Simulation summary

Formula	System	Method	Remark	Piezoelectrically stiffened longitudinal sound velocity along the c axis [km/s]
Zn-doped wurtzite BeO with Zn on 33.3% of cation sites	stress-free, one quasi-random Be32Zn16O48 cell	LDA	not checked against measurements	9.08
wurtzite Al0.67Sc0.33N with B on 16.7% of the cation sites	stress-free, one quasi-random Al24Sc16B8N48 cell	LDA	-	8.30
Ga-doped wurtzite AlN with Ga on 50% of cation sites	stress-free, one quasi-random Al24Ga24N48 cell	r²SCAN	-	9.32
wurtzite-structure GaN containing 12.5 at.% calcium and 12.5 at.% titanium relative to total cations	stress-free, one quasi-random Ga36Ca6Ti6N48 cell	r2SCAN+rVV10	not checked against measurements	7.33